First-principles data

Formula	System	Functional	Remark	Binding energy (positive if bound) relative to a free H atom and a free OH radical (charge +2 before and after) [eV]	Binding energy (positive if bound) relative to a free H atom and a free OH radical (charge +1 before and after) [eV]	Binding energy (positive if bound) relative to a free H atom and a free OH radical (charge 0 before and after) [eV]	Binding energy (positive if bound) relative to a free H atom and a free OH radical (Fermi level at the VBM of 4H-SiC) [eV]	Binding energy (positive if bound) relative to a free H atom and a free OH radical (Fermi level at mid-gap of 4H-SiC) [eV]	Binding energy (positive if bound) relative to a free H atom and a free OH radical (Fermi level at the CBM of 4H-SiC) [eV]
O vacancy with added H and OH near the interface of SiO2 on the polar faces of 4H-SiC	0.9 Å into a-SiO2 from interface 1, SiO2/4H-SiC(0001) (Si face)	HSE	one site in one model; a lower structure may be missing; not checked against measurements	8.72	8.65	6.28	8.72	6.84	6.28